{"formula": "Pd2FePt3Co2Ni2", "sg": "I4mm", "xc": "PBEsol", "enthalpy of formation [eV/atom]": -0.05}
{"formula": "(100) Ag2Cu7 surface", "sg": "C2/m", "case": "film 15.6 angstroms in thickness", "xc": "r2SCAN", "specific surface energy [J m-2]": 1.43}
{"formula": "(100) YZrGe surface", "sg": "I4/mmm", "case": "film 8.2 angstroms in thickness", "xc": "r²SCAN+SOC", "WF [eV]": 3.35}
{"formula": "ordered Hf0.4Zr0.2Ti0.4S2", "sg": "P3m1", "case": "sulfur-site chlorine (site 8 of 10), 1 out of 30", "xc": "B1WC", "calculated ε(lowest unoccupied) − ε(highest occupied) [eV]": 0.000}
{"formula": "La3IrNi2Sn3", "sg": "P-62m", "xc": "PBEsol", "average DOS within approximately ±0.2 eV of the Fermi level [states/eV per atom]": 0.458, "modulus of rigidity (Hill average) [GPa]": 49.19, "isotropic Young's modulus in the Voigt–Reuss–Hill (VRH) scheme [GPa]": 126.7, "C11 [GPa]": 150.6, "C12 [GPa]": 55.69, "C13 [GPa]": 80.15}
{"formula": "(100) ordered CdS0.4Se0.6 surface", "sg": "Imm2", "case": "film 8.5 angstroms in thickness", "xc": "BEEF-vdW", "electron affinity χ [eV]": 4.56}
{"formula": "Ba2ZnGa3Al4", "sg": "C222", "xc": "PBEsol", "average DOS within approximately ±0.4 eV of the Fermi level [states/eV per atom]": 0.298}
{"formula": "(110) TiTa4Mo5 surface", "sg": "P4/mmm", "case": "film 4.5 angstroms in thickness", "xc": "r2SCAN", "WF [eV]": 4.60}
{"formula": "AgInGa5", "sg": "P4/mmm", "case": "silver-site magnesium, 1 out of 8", "xc": "optB88-vdW", "average DOS within approximately ±0.4 eV of the Fermi level [states/eV per atom]": 0.395}
{"formula": "Nb3VO10", "sg": "P1", "xc": "HSE06", "remark": "doubtful: it includes the strain energy of another functional's geometry", "formation energy referenced to the C2/c phases of Nb2O5 and V2O5 [meV/atom]": 10.72}
{"formula": "Cd2SSe", "sg": "Pmm2", "case": "Bi substituting for S (site 2 of 2), 1 in 6", "xc": "PBEsol", "substitutional energy [eV]": 2.73}
{"formula": "Hf4Ti3C3N4", "sg": "R3m", "case": "Mn substituting for Ti (site 2 of 3), 11.1% Mn", "xc": "PBEsol+DMFT", "largest long-lived d-shell local moment in the paramagnetic state [μB]": 4.329, "largest equal-time local magnetic moment of any d shell [μB]": 4.398}
{"formula": "(10-10) Fe5Si surface", "sg": "P-3m1", "case": "film 6.8 angstroms in thickness", "xc": "PBEsol", "WF [eV]": 4.35}
{"formula": "Zr2RhNi6", "sg": "C2/m", "xc": "r2SCAN", "V/N [Å³/atom]": 13.2}
{"formula": "CaTlBr3", "sg": "P21/m", "xc": "rVV10", "calculated Eg^dir [eV]": 3.552}
{"formula": "Zr2PdNi3Al2", "sg": "P3m1", "xc": "MS0", "average DOS within approximately ±0.4 eV of the Fermi level [states/eV per atom]": 0.582}
{"formula": "LaRuIrB2", "sg": "I-4m2", "xc": "SG4", "average DOS within approximately ±0.2 eV of the Fermi level [states/eV per atom]": 0.269}
{"formula": "Pt8Sb", "sg": "I4/mmm", "case": "neutral Sb-on-Pt antisite (next to 11 Pt and 1 Sb), 27-atom cell, Sb-rich", "xc": "PBEsol", "energy of formation [eV]": -0.38}
{"formula": "chalcopyrite CuInTe2", "case": "copper-site titanium, 1 out of 8", "xc": "LDA", "remark": "doubtful: the moment doesn't fit the electron count, so bands are partly filled on this k-mesh", "net magnetic moment of the simulation cell (spin only) [μB]": 2.185, "highest spin moment of any atom [μB]": 1.122}
{"formula": "Ag2Al", "sg": "P4/nmm", "case": "Cu substituting for Ag (next to 12 Ag), 1 in 16", "xc": "HSE06", "remark": "doubtful", "average DOS within approximately ±0.4 eV of the Fermi level [states/eV per atom]": 0.322}
{"formula": "ordered In0.4Al0.6N", "sg": "C2", "case": "neutral missing nitrogen atom (next to 2 Al and 2 In), vs. pure elements, 30 atoms/cell", "xc": "LDA", "remark": "doubtful: it includes the strain energy of another functional's geometry", "energy of formation [eV]": 4.25}
{"formula": "FeZrBr6", "sg": "C2/m", "xc": "LDA", "highest spin moment of any atom [μB]": 3.333}
{"formula": "(11-20) Mn2IrN surface", "sg": "P-6m2", "case": "film 4.0 angstroms in thickness", "xc": "PBEsol", "remark": "doubtful: the cell isn't fully relaxed", "WF [eV]": 4.61}
{"formula": "BaPt2GeBi", "sg": "P21/m", "case": "(100) surface, 4.8 Å film", "xc": "r²SCAN+SOC", "specific surface energy [J m-2]": 0.55}